Simulation summary

Crystal, Space group, Theory, Calculated Eg (direct) [eV]
PbCdSTe, R3m, LDA, 1.063